First-principles data

Fe5Si (P-3m1), +1% biaxial strain in the (0001) plane by WC → net magnetic moment 1.60 μB/atom
UPdGe (P-62m) by HSE06 hybrid DFT → net magnetic moment 0.93 μB/atom